HSE06 hybrid DFT gives a substitutional antimony impurity at the gallium site (SbGa) in ordered Ga0.125Al0.875N [Cm] (ordered alloy) (remark: the host's gap may be too narrow) a (2+/0) charge transition level above the VBM of 3.20 eV and a (2+/0) charge transition level below the CBM of 2.03 eV.
G0W0@r2SCAN + r2SCAN relaxation energies predicts that a substitutional yttrium impurity at the silicon site (YSi) in ordered Ge0.25Si0.75 [P-4m2] (ordered alloy, Wyckoff 2g, site coordination 2 Si + 2 Ge, d_avg = 2.38 Å) (remark: a charge may not be stable; less sure for a partly filled d or f shell; not converged with the cell's size; not checked against measurements) has a (+/0) charge transition level above the VBM of 0.36 eV and a (0/-) charge transition level above the VBM of 0.42 eV.
G0W0@r2SCAN + r2SCAN relaxation energies predicts that Co on Si's site in 4H-SiC [P63mc] (on the 2b site with 4 C neighbours at a mean 1.89 Å) (remark: less sure for a partly filled d or f shell; the host's gap may be too narrow; not converged with the cell's size; not checked against measurements) has a (+/0) charge transition level above the VBM of 1.42 eV.
rev-vdW-DF2 gives free-standing monolayer 2H-MoTe2 with N replacing Te next to a vacancy of Te in the opposite Te plane (remark: such values missed their lab check) a (+/0) charge transition level above the VBM of 0.36 eV, a (+/0) charge transition level below the CBM of 0.75 eV, a CTL (+1/0) w.r.t. vacuum of -4.72 eV, a (0/-) charge transition level above the VBM of 1.04 eV, a (0/-) charge transition level below the CBM of 0.07 eV and a CTL (0/-1) w.r.t. vacuum of -4.04 eV.
DD-RSH-CAM gives a substitutional titanium impurity at the lithium site (TiLi) in ferroelectric LiTaO3 (remark: less sure for a partly filled d or f shell; this method missed its lab check) a (3+/2+) charge transition level above the VBM of 4.23 eV, a (3+/2+) charge transition level below the CBM of 2.39 eV, a (2+/+) charge transition level above the VBM of 5.65 eV and a (2+/+) charge transition level below the CBM of 0.97 eV.
DD-PBE0 on r2SCAN geometries predicts that a single interstitial Y atom in a-SiO2 (cell average, taking the minimum-energy configuration from each cell) (remark: not checked against measurements; a learned potential made the glass) has a (+/0) charge transition level above the VBM of 7.52 eV.
r2SCAN with HSE06 band edges + a polaron self-interaction correction gives interstitial Li in ZrO2 [P42/nmc] (remark: a lower state may be missing; the host's gap may be too narrow) a (+/0) charge transition level above the VBM of 5.45 eV and a (+/0) charge transition level below the CBM of 0.26 eV.
r2SCAN meta-GGA gives the nitrogen–titanium complex (NO–TiHf) in ferroelectric orthorhombic HfO2 (lowest formation energy configuration for each q) (remark: not checked against measurements) a (3+/+) charge transition level above the VBM of 1.10 eV, a pressure coefficient of the energy separation from the VBM up to the (+3/+1) level of -7 meV/GPa and a pressure derivative of the (+3/+1) level depth below the conduction-band minimum of 18 meV/GPa.
r2SCAN+rVV10 gives Cl adatom on free-standing monolayer black phosphorus (remark: such values missed their lab check) a (+/0) charge transition level above the VBM of -0.06 eV, a (+/0) charge transition level below the CBM of 1.09 eV, a CTL (+1/0) w.r.t. vacuum of -5.25 eV, a (0/-) charge transition level above the VBM of 0.86 eV, a (0/-) charge transition level below the CBM of 0.17 eV and a CTL (0/-1) w.r.t. vacuum of -4.34 eV.
DD-r2SCAN gives a vacancy of O next to a vacancy of O in β-Ga2O3 [C2/m] (in its lowest form at each charge) (remark: its two charges lie on unlike sites or axes; not checked against measurements) a (2+/0) charge transition level above the VBM of 3.67 eV, a pressure coefficient of the energy separation from the VBM up to the (+2/0) level of -16 meV/GPa and a pressure derivative of the (+2/0) level depth below the conduction-band minimum of 61 meV/GPa.
DD-RSH-CAM predicts that interstitial boron (B(i)) in beta-Si3N4 (remark: a lower state may be missing; this method missed its lab check) has a (3+/2+) charge transition level above the VBM of 1.78 eV and a (3+/2+) charge transition level below the CBM of 5.10 eV.
r2SCAN+rVV10 predicts that Zr on W's site beside an adatom of H in free-standing monolayer 2H-WSe2 (remark: the same atoms are lower as another defect; such values missed their lab check) has a (0/-) charge transition level above the VBM of 0.53 eV, a (0/-) charge transition level below the CBM of 1.17 eV and a CTL (0/-1) w.r.t. vacuum of -4.81 eV.
HSE06 hybrid DFT gives the aluminum–nitrogen complex (AlGa–NO) in InGaZnO4 [P2/m] (cation-ordered structure, lowest-energy configuration for each charge state) (remark: the pair may not be bound; its two charges lie on unlike sites or axes; not checked against measurements) a (2+/0) charge transition level above the VBM of 1.14 eV, a pressure coefficient of the energy separation from the VBM up to the (+2/0) level of -37 meV/GPa and a pressure derivative of the (+2/0) level depth below the conduction-band minimum of 60 meV/GPa.
DD-RSH-CAM gives interstitial gold (Au(i)) in rock-salt MgO (remark: a lower state may be missing; spin-orbit coupling matters here, and is left out; less sure for a partly filled d or f shell; a charge may not be stable; the host's gap may be too wide; this method missed its lab check) a (+/0) charge transition level above the VBM of 6.58 eV and a (+/0) charge transition level below the CBM of 1.95 eV.
DD-RSH-CAM predicts that interstitial tungsten (W(i)) in A-type La2O3 (remark: a lower state may be missing; spin-orbit coupling matters here, and is left out; less sure for a partly filled d or f shell; r2SCAN misplaces the host's 4f levels; an unsure finite-size correction; the host's gap may be too wide; this method missed its lab check) has a (6+/4+) charge transition level above the VBM of 3.04 eV and a (6+/4+) charge transition level below the CBM of 3.24 eV.
HISS predicts that a substitutional iron dopant (FeSi) in diamond cubic Si (spin state with total moment 3 μB for defect charge +1 and 4 μB for defect charge 0) (remark: a lower electronic state was found; the spin is unsure; this method missed its lab check) has a (+/0) charge transition level above the VBM of 0.16 eV and a (+/0) charge transition level below the CBM of 1.26 eV. When Si (Fd-3m) is measured, the defect level above the valence band is 0.39 eV (for Fe, donor) and the defect level below the conduction band is 0.75 eV (for Fe, donor, optical absorption or photoconductivity).
HSE06 hybrid DFT predicts that substitutional O on the S site in freestanding 1T-PtS2 monolayer (remark: the defect holds the carrier little better than the perfect sheet does; such values missed their lab check) has a (+/0) charge transition level above the VBM of -0.25 eV, a (+/0) charge transition level below the CBM of 2.93 eV, a CTL (+1/0) w.r.t. vacuum of -7.26 eV, a (0/-) charge transition level above the VBM of 2.86 eV, a (0/-) charge transition level below the CBM of -0.17 eV and a CTL (0/-1) w.r.t. vacuum of -4.16 eV.
DD-RSH-CAM predicts that interstitial aluminum (Al(i)) in cubic Sc2O3 [Ia-3] (remark: a lower state may be missing; the host's gap may be too wide; this method missed its lab check) has a (3+/0) charge transition level above the VBM of 5.67 eV, a (3+/0) charge transition level below the CBM of 1.60 eV, a (0/-) charge transition level above the VBM of 6.78 eV and a (0/-) charge transition level below the CBM of 0.49 eV.
r2SCAN+rVV10+SOC gives selenium substituting for tin in a free-standing black-phosphorus-like puckered SnSe monolayer (remark: the same atoms are lower as another defect; one charge is never the lowest in HSE06 (negative U); such values missed their lab check) a (+/0) charge transition level above the VBM of -0.11 eV, a (+/0) charge transition level below the CBM of 1.41 eV and a CTL (+1/0) w.r.t. vacuum of -4.75 eV.
dielectric-dependent range-separated hybrid r2SCAN gives Co substitutional at the Mo site of freestanding single-layer 2H-MoS2 (remark: such values missed their lab check) a (2+/+) charge transition level above the VBM of -0.20 eV, a (2+/+) charge transition level below the CBM of 2.95 eV, a CTL (+2/+1) w.r.t. vacuum of -6.86 eV, a (+/0) charge transition level above the VBM of 0.75 eV, a (+/0) charge transition level below the CBM of 2.00 eV and a CTL (+1/0) w.r.t. vacuum of -5.91 eV.
HSE06 hybrid DFT gives P on N's site next to interstitial H in wurtzite GaN [P63mc] (in its lowest form at each charge) (remark: not checked against measurements) a (+/-) charge transition level above the VBM of 2.68 eV, a pressure coefficient of the energy separation from the VBM up to the (+1/-1) level of -7 meV/GPa and a pressure derivative of the (+1/-1) level depth below the conduction-band minimum of 45 meV/GPa.
HSE06 hybrid DFT gives an aluminum vacancy (VAl) in wurtzite AlN (spin state with total moment 2 μB for defect charge -1 and 1 μB for defect charge -2) a (-/2-) charge transition level above the VBM of 2.40 eV and a (-/2-) charge transition level below the CBM of 3.20 eV.
DD-RSH-CAM predicts that a substitutional carbon impurity at the titanium site (CTi) in anatase (TiO2) (remark: the carriers may be the host's own; a charge may not be stable) has a (4+/3+) charge transition level above the VBM of 1.23 eV and a (4+/3+) charge transition level below the CBM of 3.43 eV.
HSE06 hybrid DFT predicts that a substitutional sulfur impurity at the oxygen site (SO) in α-quartz SiO2 [P3221] (remark: a charge may not be stable; the carriers may be the host's own; the host's gap may be too narrow) has a (0/2-) charge transition level above the VBM of 7.66 eV and a (0/2-) charge transition level below the CBM of 0.16 eV.
DD-RSH-CAM predicts that Cr on Al's site in MgAl2O4 spinel [Fd-3m] (remark: less sure for a partly filled d or f shell; the carriers may be the host's own; a charge may not be stable; the host's gap may be too wide; this method missed its lab check) has a (3+/+) charge transition level above the VBM of 0.41 eV and a (3+/+) charge transition level below the CBM of 8.83 eV.
G0W0@r2SCAN + r2SCAN relaxation energies gives interstitial zinc (Zn(i)) in sinoite (Si2ON2) (remark: a lower state may be missing; the host's gap may be too narrow; the carriers probably lie mostly on the host's atoms; not converged with the cell's size; not checked against measurements) a (+/0) charge transition level above the VBM of 3.99 eV and a (0/2-) charge transition level above the VBM of 6.46 eV.
r2SCAN+rVV10 predicts that an adatom of Mo on the Se face on free-standing monolayer MoSSe (Janus 2H) (remark: the same atoms are lower as another defect; such values missed their lab check) has a (+/0) charge transition level above the VBM of 0.72 eV, a (+/0) charge transition level below the CBM of 0.94 eV and a CTL (+1/0) w.r.t. vacuum of -5.16 eV.
r2SCAN meta-GGA gives a substitutional iridium impurity at the gallium site (IrGa) in CuAu-type In0.5Ga0.5As (spin state with total moment 0 μB for defect charge +2 and 1 μB for defect charge +1) (remark: one charge would lose its carrier to a band; this method missed its lab check) a (2+/+) charge transition level above the VBM of -0.03 eV and a (2+/+) charge transition level below the CBM of 0.33 eV.
r2SCAN with HSE06 band edges gives a substitutional iron impurity at the germanium site (FeGe) in hexagonal GeO2 (remark: less sure for a partly filled d or f shell; the carriers may be the host's own; a charge may not be stable; the host's gap may be too narrow; this method missed its lab check) a (2+/+) charge transition level above the VBM of 0.49 eV and a (2+/+) charge transition level below the CBM of 4.99 eV.
DD-RSH-CAM gives a substitutional rhodium impurity at the tungsten site (RhW) in 2H-WS2 [P63/mmc] (remark: less sure for a partly filled d or f shell) a (0/-) charge transition level above the VBM of 0.73 eV and a (0/-) charge transition level below the CBM of 0.89 eV.
r2SCAN+rVV10 gives substitutional N on the S site in freestanding 1T-SnS2 monolayer (remark: such values missed their lab check) a (0/-) charge transition level above the VBM of 1.25 eV, a (0/-) charge transition level below the CBM of 0.70 eV and a CTL (0/-1) w.r.t. vacuum of -5.86 eV.
DD-RSH-CAM predicts that interstitial cobalt (Co(i)) in ordered In0.125Al0.875N [Cm] (ordered alloy) (remark: a lower state may be missing; less sure for a partly filled d or f shell; this method missed its lab check) has a (2+/+) charge transition level above the VBM of 2.73 eV and a (2+/+) charge transition level below the CBM of 2.50 eV.